Calculated properties

BaLa2PtO5 [P4/mbm], point defect V_O, 2b site (0, 0, 0.5) by HSE06 (remark: further charges may be stable) -> (2+/0) level relative to the valence band maximum 1.66 eV, (2+/0) level's depth below the conduction band minimum 2.01 eV
C4H4BrN2NaO3 [C2/c], point defect Cl_O, crystallographic site 8f, atomic coordinates (0.15, 0.36, 0.86) by r2SCAN+rVV10 with HSE06 band edges -> (+/0) level relative to the valence band maximum 1.77 eV, (+/0) level's depth below the conduction band minimum 2.70 eV, (0/-) level relative to the valence band maximum 3.93 eV, (0/-) level's depth below the conduction band minimum 0.54 eV
wurtzite-derived ZnSiN2, point defect N_Zn by HSE06 -> (-/2-) level relative to the valence band maximum 3.66 eV, (-/2-) level's depth below the conduction band minimum 1.17 eV, (2-/3-) level relative to the valence band maximum 4.06 eV, (2-/3-) level's depth below the conduction band minimum 0.77 eV
Ga4GeSb2Te [I-42m], point defect Sb_Te by r2SCAN+rVV10 with HSE06 band edges -> (0/-) level relative to the valence band maximum 0.01 eV, (0/-) level's depth below the conduction band minimum 0.90 eV
Sr5Ga6O14 [P21/c], point defect La_Sr, 4e Wyckoff site, (x, y, z) = (0.41, 0.75, 0.0) by HSE06 -> (+/0) level relative to the valence band maximum 4.72 eV, (+/0) level's depth below the conduction band minimum 0.04 eV
ScAl7N8 [Cm], Al on N's site, site 4b at 0.03 0.26 0.18 by HSE06 (remark: further charges may be stable) -> (0/-) level relative to the valence band maximum 5.18 eV, (0/-) level's depth below the conduction band minimum 0.20 eV
β-Si3N4 [P63/m], Mg_Si–Al_Si center by HSE06 -> (0/-) level relative to the valence band maximum 0.53 eV, (0/-) level's depth below the conduction band minimum 5.24 eV, (-/2-) level relative to the valence band maximum 1.38 eV, (-/2-) level's depth below the conduction band minimum 4.40 eV, (2-/3-) level relative to the valence band maximum 2.56 eV, (2-/3-) level's depth below the conduction band minimum 3.22 eV
15R-SiC [R3m], Si on C's site, site 3a at 0 0 0.05 by DD-RSH-CAM -> (+/0) level relative to the valence band maximum 0.55 eV, (+/0) level's depth below the conduction band minimum 2.53 eV